Computed values

one additional He atom incorporated in an amorphous Ti$_{35}$Si$_{22}$N$_{43}$ matrix, in one cell, at the highest saddle of the easiest endless path, with nearby atoms Si 1.95, N 1.97, N 1.99, Si 2.09, N 2.25, Ti 2.34, Ti 2.93 Å away; r²SCAN (remark: a learned potential made the glass); Bader atomic charge q(He) -0.09 e; rough estimate of the partial volume of helium 4.5 Å³; shift in the cell's net magnetic moment on He addition 0.47 μ_B; maximum host-atom displacement (N atom) 0.40 angstrom